Calculated properties

Within MACE-MPA-0 (machine-learned potential), tetragonal HfNbGe2O8 (space group P-4m2) (remark: without LO-TO splitting) is found to have a top zone-centre optical mode of 703 1/cm.